crystal, symmetry, case, method, a-axis lattice thermal conductivity of a single 100 nm grain [W/(m·K)], κ_L ∥ b (within one 100 nm grain) [W/(m·K)], c-axis κ_ph within one 100 nm crystallite [W/(m·K)]
ordered Ga0.5Al0.5F3, R-3, 300 K, r2SCAN meta-GGA, 8.2, 8.2, 11
potassium cadmium trichloride, Pnma, 300 K, r²SCAN+rVV10, 0.64, 1.2, 0.55
Al5As2PSe3, Pmm2, at 600 K, r2SCAN meta-GGA, 6.3, 2.5, 3.0
Cu4HfS4, I-42m, 300 K, r2SCAN meta-GGA, 1.1, 1.1, 0.76
Li2BaMnV2O8, P-3, 300 K, r²SCAN+U, 2.5, 2.5, 1.9
GdMoO4F, P2_1/c, 600 K, r2SCAN meta-GGA, 1.1, 1.1, 1.3
In2Ga3As3S3, Pmm2, 600 K, r²SCAN+rVV10, 2.6, 0.85, 1.2
SrRuIrO6, P312, 300 K, r2SCAN meta-GGA, 5.1, 5.1, 2.3
ordered In0.25Al0.75Te, P6_3mc, 600 K, r²SCAN+rVV10, 4.3, 4.3, 0.18
Mg2ZnRuO6, R3, 300 K, r2SCAN meta-GGA, 2.4, 2.4, 2.2
LiSr3Be3(BO3)3F4, R3m, 600 K, r2SCAN meta-GGA, 1.4, 1.4, 1.0
BaSrAg2P2, P-3m1, 600 K, r²SCAN+rVV10, 1.7, 1.7, 1.1